Calculations on CO⁺ formation by elimination of neutral Co(CO)2 from gas-phase Co(CO)3⁺ with ωB97M-V//ωB97X-D3(BJ) (remark: not checked against measurements; the double hybrid and the other functionals disagree; unsure, as CCSD(T) disagrees) yield an energy change on dissociation at 0 K of 8.49 eV.
Calculations on CO⁺ formation by elimination of neutral Cr(CO)5 from gas-phase Cr(CO)6⁺ with ωB97M-V//ωB97X-D3(BJ) (remark: not checked against measurements; far from the other functionals; the double hybrid and the other functionals disagree; may be wrong, to judge by measurements) yield an energy change on dissociation at 0 K of 8.10 eV.
Calculations on the gas-phase dissociation InCl2(NEtMe)⁻ → InCl(NEtMe)⁻ + Cl with ωB97M-V//ωB97X-D3(BJ) (remark: not checked against measurements) yield an energy change on dissociation at 0 K of 3.03 eV.
Calculations on the gas-phase dissociation Me2S2⁺ → SMe⁺ + SMe (parent molecule: dimethyl disulfide) with ωB97M-V//ωB97X-D3(BJ) (remark: not checked against measurements) yield an energy change on dissociation at 0 K of 3.93 eV.
With ωB97M-V//ωB97X-D3(BJ), we obtain for the gas-phase fragmentation of precursor ion [SiCl(OH)3]⁻ (a loose complex) to product ion [SiCl(OH)2]⁻ by neutral loss of OH (remark: not checked against measurements; the ion is at best metastable) an energy change on dissociation at 0 K of 3.31 eV.
Calculations on the gas-phase dissociation RuOF⁻ → RuF + O⁻ with ωB97M-V//ωB97X-D3(BJ) (remark: not checked against measurements; unsure, as CCSD(T) disagrees; a ground state's spin is unsure) yield an energy change on dissociation at 0 K of 5.36 eV.
With ωB97M-V//ωB97X-D3(BJ), we obtain for the gas-phase dissociation BH3(NHMe2)⁺ → BH2(NHMe2) + H⁺ (remark: not checked against measurements) an energy change on dissociation at 0 K of 8.98 eV.
With ωB97M-V//ωB97X-D3(BJ), we obtain for the dissociation of rearranged NiOBr⁺ into NiO and Br⁺ in the gas phase (remark: not checked against measurements) an energy change on dissociation at 0 K of 4.84 eV.
Calculations on the gas-phase dissociation W(O)Me⁺ → WO + CH3⁺ with ωB97M-V//ωB97X-D3(BJ) (remark: not checked against measurements; a ground state's spin is unsure) yield an energy change on dissociation at 0 K of 4.83 eV.
Calculations on ZrO⁻ formation by gas-phase elimination of atomic Cl from ZrOCl⁻ with ωB97M-V//ωB97X-D3(BJ) (remark: not checked against measurements; spin-contaminated) yield an energy change on dissociation at 0 K of 5.25 eV.
With ωB97M-V//ωB97X-D3(BJ), we obtain for the gas-phase dissociation TiI⁻ → Ti⁻ + I (remark: not checked against measurements; includes a large, rough spin-orbit shift) an energy change on dissociation at 0 K of 4.10 eV.
Calculations on the gas-phase dissociation CrCp⁻ → Cr + Cp⁻ with ωB97M-V//ωB97X-D3(BJ) (remark: not checked against measurements) yield an energy change on dissociation at 0 K of 1.52 eV.